At the MACE-MPA-0 (machine-learned potential) level, LuSr2AsO6 (Fm-3m) shows a bulk elastic modulus of 146 GPa. At the TM level, VMoHfN3 (Imm2) shows a ΔH_f of -1.05 eV per atom.